Cu2Fe3Nb(PO4)6 (P1) by HSE06 -> calculated band gap 2.95 eV
TbNiB4 (I4/mmm) by r2SCAN (remark: 4f levels left out) -> calculated band gap 0.00 eV
VMnIrGa (I-4m2) by HSE06 -> calculated band gap 0.00 eV
Li3Mg(CO3)(PO4) (P21) by HSE06 -> calculated band gap 7.49 eV